Zr6MnIn2 in P-62m, no. 189 was studied in r²SCAN, where its E_f equals -0.2 eV atom⁻¹.
Li3CdTi4Al4Ga4 in Fmm2 was studied in r²SCAN-L (remark: doubtful: it includes the strain energy of another functional's geometry), where its E_f equals -0.3 eV atom⁻¹.